Simulation summary

* intact Hf-O bond near the interface of m-HfO₂(001) on amorphous SiO₂, 0.1 Å into the monoclinic HfO2 from interface 2, total charge 0, reaction: among the atoms of Hf-O + H2, a step that breaks Si-O and H-H and forms Si-H, Si-O and O-H: HISS (remark: one path at one site in one model; a more direct path may be much lower; not checked against measurements) energy barrier from the initial state to the transition state 2.28 eV, reverse reaction barrier 0.94 eV
* V_O defect in the vicinity of the polar-face 4H-SiC/nitrided SiO₂ interface, 2.3 Å into the amorphous SiO2 from interface 1, the Si face, (0001), of 4H-SiC against nitrided SiO2, total charge 0, reaction: among the atoms of Si-Si + HF, a step that breaks Si-Si and F-H and forms Si-H, Si-H and Si-F: r2SCAN+rVV10 (remark: one path at one site in one model; a more direct path may be much lower; not checked against measurements) energy barrier from the initial state to the transition state 1.59 eV, reverse reaction barrier 1.41 eV
* vacant O site near the junction of GeO₂ with the (001) surface of Ge, 2.1 Å into the amorphous GeO2 from interface 1, total charge 0, reaction: Ge-Ge + H2O → Ge-OH + H-Ge: HISS (remark: one path at one site in one model; not checked against measurements) energy barrier from the initial state to the transition state 1.89 eV, reverse reaction barrier 1.03 eV, reaction energy (negative = exothermic) 0.86 eV
* a Si dangling bond (backed by three O) near the interface of SiO2 on Si0.75Ge0.25(110) strained to Si, 4.3 Å into the amorphous SiO2 from interface 2, total charge 0, reaction: Si-H + NH3 → Si-NH2 + H2: hybrid DFT (HSE06) (remark: one path at one site in one model; an end point may not be fully relaxed; may include a change elsewhere in the stack; more than one step, with one saddle converged; the path dips below its start; the reactants have a lower arrangement; not checked against measurements) energy barrier from the initial state to the transition state 0.97 eV